| formula | symmetry | method | cell volume per atom [A^3/atom] |
|---|---|---|---|
| ordered Mg0.5Zn0.5Pt3 | #225 | r2SCAN+SOC | 14.9 |
| Au2CuAg2 | #107 | HSE06 | 16.5 |
| Tl2SCl4Br2 | #139 | HSE06 | 28.7 |
| ordered Ga0.625Al0.375Sb | #160 | r²SCAN | 29.1 |